At the DFT (PBEsol) level, Ga<sub>2</sub>AsSb (space group Pmm2, no. 25) shows a volume per atom of 25.5 Å³ per atom.
At the r2SCAN meta-GGA level, the calcium oxide CaO<sub>3</sub> (space group Aea2, no. 41) (+0.5% (001) biaxial strain) shows a lattice parameter a of 5.685 Å, a lattice parameter b of 6.110 Å, a c-axis length of 5.579 Å, a ρ of 3.019 g/cm^3, a nearest-neighbor distance averaged over all atoms of 1.678 Å and a min. Ca–1NN distance of 2.373 Å.
At the DFT (PBEsol) level, CsKScBiTe<sub>4</sub> (space group P2/m, no. 10) shows an ε<sub>s</sub> of 20.9.
According to HSEsol, MoNb2Ru3 (space group P4/mmm) has a volume per atom of 14.9 Å³ per atom.
According to r2SCAN meta-GGA, the mercury antimonide HgSb<sub>2</sub> (space group I4<sub>1</sub>22, no. 98) has a volume per atom of 32.6 Å³ per atom.
According to mBEEF, the cesium palladium telluride Cs<sub>2</sub>PdTe<sub>2</sub> (space group Immm, no. 71) has an effective mass of electrons of 0.67 mₑ.
At the AM05 level, TaRh<sub>2</sub>Ga intermetallic (space group P4/mmm, no. 123) shows a volume per atom of 14.3 Å³ per atom.
According to DFT (PBEsol), Mn<sub>2</sub>RuAl<sub>3</sub> intermetallic (space group P4/mmm, no. 123) has a volume per atom of 12.8 Å³ per atom.
At the r2SCAN meta-GGA level, the cesium lithium aluminum hydride Cs<sub>2</sub>LiAlH<sub>6</sub> (space group P-3m1, no. 164) shows a volume per atom of 16.2 Å³ per atom.
According to DFT (PBEsol), In<sub>4</sub>Al<sub>2</sub>PSb<sub>5</sub> (space group P3m1, no. 156) has a stiffness matrix element C44 of 18.85 GPa, a polycrystalline Poisson's ratio ν (Hill average) of 0.296, a hardness (Vickers, empirical estimate) of 3.462 GPa, a longitudinal sound speed in the polycrystalline material of 3.928 km/s, a polycrystalline shear wave velocity of 2.115 km/s and a Debye characteristic temperature from elastic data of 223.5 K.
According to rev-vdW-DF2, LiBaBi intermetallic (space group P-6m2, no. 187) has a volume per atom of 34.1 Å³ per atom.
At the HSE06 hybrid DFT level, the scandium titanium nitride ScTi<sub>2</sub>N (space group Cmmm, no. 65) shows a heat of formation of -0.99 eV per atom.
At the HSE06 hybrid DFT level, MgZn3Ge4As8 (space group P1) shows a heat of formation of -0.25 eV per atom.
According to DFT (PBEsol), delafossite YCuO2 (space group R-3m) (+2% biaxial strain in the (11-20) plane) has a minimum optical phonon frequency ω<sub>min</sub> at the Γ point (imaginary modes negative) of 122.9 cm⁻¹, an ε<sub>∞</sub> (isotropic average) of 5.015 and a n<sub>∞</sub> (orientational average) of 2.239.
According to DFT (PBEsol), Mg<sub>2</sub>CuSn intermetallic (space group F-43m, no. 216) has a mean density of states in a window of roughly ±0.2 eV centred on E<sub>F</sub> of 0.426 states/eV per atom.
According to HSE06 hybrid DFT, K2NaAuF6 (space group Fm-3m) (remark: doubtful: a missing or small moment may come from starting with too little spin, or none) has a mean density of states in a window of roughly ±0.2 eV centred on E<sub>F</sub> of 0.841 states/eV per atom.